PBEsol gives Fe (Im-3m) (in shear on (110) along [001], other stresses relaxed) a Fe–Fe distance for the most elongated Fe–Fe neighbor pair under 17.5% shear strain of 2.687 Å and a Fe–Fe distance for the most elongated Fe–Fe neighbor pair under 21% shear strain of 2.745 Å.